tetragonal Pt2Ag in I4/mmm by r2SCAN+rVV10 -> cell volume per atom 15.8 Å3/atom
tetragonal Cu2FeCl4 in I-42m by HSE06 -> cell volume per atom 23.6 Å3/atom